Computed values

r2SCAN+rVV10 run on clean W(110) surface, tetrakis(dimethylamido)hafnium adsorbed on a full inhibitor layer of butylphosphonic acid (bound by BuPO3H2 → PC4H10O3* + ½ H2; 5.4 per nm²), A = 1.48 nm² per cell (remark: not checked against measurements) finished: molecular adsorption energy (negative if bound) = -0.69 eV
optB86b-vdW run on bilayer of α-In2Se3-type Ga2S3 (fourfold side down) in AbBcA AcCbA stacking, stacking notation starts at the bottom, capitals mark anions (remark: not checked against measurements) finished: electrostatic potential jump from the vacuum below to the vacuum above = -2812.1 mV
DFT (r2SCAN) run on Si on Mo's site in a stack of amorphous Al2O3 between Mo(110) electrodes with 6.2 more O per nm², in the electrode's outer plane at interface 1, at a site bonded to 6 Mo + 3 O, 8.9×10¹³ per cm² (remark: one site in one model; only its sign was checked against measurements) finished: electron barrier shift (positive for an increase in effective work function) = 0.23 eV
hybrid DFT (HSE06) run on monoclinic zirconia (P21/c, No. 14), Cu_Zr defect, charge -2, spin 1/2, about C1 symmetry, nucleus: Cu with 4 O at 1.91 to 2.10 Å, part of the defect and with the most spin (remark: transition-metal guests' couplings missed their lab check; much of the isotropic part may be the PAW potential's error; the orbital term is left out, and may be large) finished: ⁶³Cu isotropic hyperfine constant = -311 MHz